Calculated properties

When SrPb<sub>3</sub>TiVO<sub>8</sub> [Amm2, orthorhombic] is calculated with r2SCAN meta-GGA (remark: doubtful: the cell and its end members may not have kept one structure), the energy of mixing from SrPb3V2O8 and SrPb3Ti2O8 in the Amm2 structure is -0.261 meV/atom.